Computed values

| crystal | system | method | remark | log₁₀ of the forward rate constant kf (s⁻¹) at 200 °C | log₁₀ of the forward rate constant kf (s⁻¹) at 300 °C | log₁₀ of the forward rate constant kf (s⁻¹) at 400 °C |
|---|---|---|---|---|---|---|
| reaction Ru(cymene)(chd)* → Ru(chd)* + cymene* on Ru(0001) | chd: 1,3-cyclohexadiene, cymene: p-cymene | harmonic transition-state theory on RPBE//rev-vdW-DF2 | the path may rise further; only an estimate, as no saddle converged; the reactant is unbound in this method, so this means little | 2.3 | 4.2 | 5.4 |